| formula | space group | system | functional | remark | result |
|---|---|---|---|---|---|
| SrY2S3 | P-3m1, no. 164 | P_S (next to 6 Y), 1 in 12 | PBEsol | - | electronic density of states near the Fermi level (within about 0.4 eV) 0.298 states/eV per atom |
| PrAu2Si2 | I4/mmm, no. 139 | (100) slab, 4.2 Å film | PBEsol | - | WF 4.18 eV |
| SrPtAl2 | R-3m, no. 166 | Pt_Al^0, 32-atom cell | HISS | - | electronic density of states near the Fermi level (within about 0.4 eV) 0.402 states/eV per atom |
| TiMo3S7Se | Pm | As substituting for S (site 6 of 7), 1 in 28 | r2SCAN+D3(BJ)-ATM | - | energy of substitution 2.28 eV |
| MoSi2-type Ti2Pd | I4/mmm | Si substituting for Ti, 1 in 18 | HSE06 | - | energy of substitution -0.54 eV |
| AlB2-type MnB2 | P6/mmm | As substituting for Mn, 1 in 8 | HSE06 | not the ground state; doubtful: it includes the strain energy of another functional's geometry | energy of substitution 2.44 eV |
| RuCo2CuAl4 | P4/mmm, no. 123 | - | HSE06 | - | electronic density of states near the Fermi level (within about 0.4 eV) 0.206 states/eV per atom |
| NbGa5Se9 | P1, no. 1 | middle pair | WC | - | total magnetic moment per cell 3.999 Bohr magnetons; maximum atom-resolved spin moment 1.149 Bohr magnetons |
| Co2Ag3Al3 | Cm, no. 8 | (010) slab, 4.3 Å film | HSE06 | - | calculated band gap 0.00 eV |
| CrMoRu6Al4 | Amm2 | - | r²SCAN | - | formation energy per atom -0.56 eV per atom |
| MgCu3Ga2 | P63/mmc | - | PET-OMat-S (machine-learned potential) | - | wavenumber of the lowest-lying optical phonon at the Brillouin zone centre (negative if imaginary) 40.29 cm⁻¹ |
| CaO4Cl2 | - | V_O^0 in a sheet, 28-atom cell | HSE06 | doubtful | E_vac − E_CBM 1.03 eV |